DFT results

GGA-PBEsol gives polar orthorhombic HfO$_2$ with Ce substituting for 6.25% of the cations ((001)-oriented film at -1% epitaxial strain, biaxial, one Hf$_{30}$Ce$_2$O$_{64}$ special quasirandom structure, uniform switching in which polar layers become spacers and vice versa) (remark: not checked against measurements) a ΔE$_{sw}$ (switching barrier) of 66.9 meV per formula unit, an energy difference between the reversed and initial states at fixed dopant positions of 0.0 meV per formula unit and a P$_s$ = ΔP/2 along the c axis of 54.5 μC cm⁻².
HSE06 on r2SCAN+rVV10 geometries predicts that polar orthorhombic HfO$_2$ with Si substituting for 6.25% of the cations ((001) film, -3% biaxial strain, Hf$_{30}$Si$_2$O$_{64}$ SQS cell, homogeneous polarization switching via the tetragonal phase) (remark: not checked against measurements; the tetragonal structure is distorted) has a ΔE$_{sw}$ (switching barrier) of 94.0 meV per formula unit.